Calculated properties

## TaMoN2(0 1 2) surface (space group Pmmn, #59)
DFT-r2SCAN results
surface formation energy: 1.51 J m⁻²

## Ti3Si(1 0 0) surface (space group P42/n, #86)
DFT-r2SCAN results
surface formation energy: 2.08 J m⁻²

## BaCd11 (space group I41/amd), (101) surface
DFT-r2SCAN results
surface formation energy: 0.74 J m⁻²

## CO2(3 0 2) surface (space group Pa-3, #205)
r2SCAN+rVV10 results
surface formation energy: 0.15 J m⁻²

## Bi2MgTe4(0001) surface (space group R-3m, #166)
r2SCAN+rVV10 results
surface formation energy: 0.15 J m⁻²

## GdNi3AlB(10-10) surface (space group P6/mmm, #191)
DFT-r2SCAN results
surface formation energy: 1.84 J m⁻²

## Zr2PdGa3(2 0 -1) surface (space group Cm, #8)
DFT-r2SCAN results
surface formation energy: 1.58 J m⁻²

## HoNi4In6(1 1 0) surface (space group I-42m, #121), NSP calculation
DFT-r2SCAN results
surface formation energy: 1.19 J m⁻²

## LiCrMo2O8(1 0 -1) surface (space group P-1, #2)
r2SCAN+U results
surface formation energy: 0.48 J m⁻²

## Ba3Zr2O7 (space group I4/mmm), (101) surface
r2SCAN+rVV10 results
surface formation energy: 1.23 J m⁻²

## ScNbRu2(2 1 1) surface (space group Fm-3m, #225)
r2SCAN+rVV10 results
surface formation energy: 2.97 J m⁻²

## TbNi3Cu2(10-11) surface (space group P6/mmm, #191), NSP calculation
DFT-r2SCAN results
surface formation energy: 1.96 J m⁻²

## BiMg2O2(PO4) (space group Cmcm, #63), (2 2 1) face
DFT-r2SCAN results
surface formation energy: 0.87 J m⁻²

## Nb5Ga4(10-10) surface (space group P63/mcm, #193)
DFT (LDA) results
surface formation energy: 2.22 J m⁻²

## Ni2N(1 0 0) surface (space group P4/mmm, #123), NSP calculation
DFT-r2SCAN results
surface formation energy: 1.51 J m⁻²

## Fe8Co2Ga(1 0 0) surface (space group C2/m, #12)
DFT-r2SCAN results
surface formation energy: 2.27 J m⁻²

## Sc4BiS2 (space group Cmcm), (131) surface
r2SCAN+rVV10 results
surface formation energy: 1.08 J m⁻²

## KPt6TlB2(10-11) surface (space group P6/mmm, #191)
r2SCAN+rVV10 results
surface formation energy: 1.32 J m⁻²

## tetragonal WSi2 (space group I4/mmm), (103) surface
DFT-r2SCAN results
surface formation energy: 2.57 J m⁻²

## SrLa2Sc2O7 (space group I4/mmm), (100) surface
DFT-r2SCAN results
surface formation energy: 1.06 J m⁻²

## Mn2Co2GaGe(1 0 2) surface (space group Pmc21, #26)
DFT-r2SCAN results
surface formation energy: 1.48 J m⁻²

## MoSi2-type Ti2Zn(1 0 1) surface
DFT-r2SCAN results
surface formation energy: 2.10 J m⁻²

## MgAl2GeN4(1 1 0) surface (space group I-42m, #121)
r2SCAN+rVV10 results
surface formation energy: 2.41 J m⁻²

## HoRuGa3(2 1 0) surface (space group Pm-3m, #221)
DFT-PBEsol results
surface formation energy: 1.68 J m⁻²

## Na2MgTe2(1 4 1) surface (space group Ibam, #72)
DFT-r2SCAN results
remark: perhaps lowered by a distortion
surface formation energy: 0.30 J m⁻²

## Al32Sb16AsP15(1 0 0) surface (space group I-4, #82)
DFT-r2SCAN results
surface formation energy: 1.47 J m⁻²

## ScFeCo2(01-12) surface (space group R-3m, #166)
DFT-r2SCAN results
surface formation energy: 2.28 J m⁻²

## spinel MgSc2Te4(1 0 0) surface
r2SCAN+rVV10 results
remark: may be polar
surface formation energy: 0.62 J m⁻²

## ZrCu2Cd (space group Fm-3m), (211) surface
DFT-r2SCAN results
surface formation energy: 1.75 J m⁻²

## CsCuSe4 (space group P212121), (014) surface
DFT-r2SCAN results
remark: perhaps lowered by a distortion
surface formation energy: 0.21 J m⁻²

## SrCd2As2(0001) surface (space group P-3m1, #164)
DFT-r2SCAN results
surface formation energy: 0.51 J m⁻²

## Mn5Ir(1 3 0) surface (space group Cmmm, #65)
DFT-r2SCAN results
surface formation energy: 2.02 J m⁻²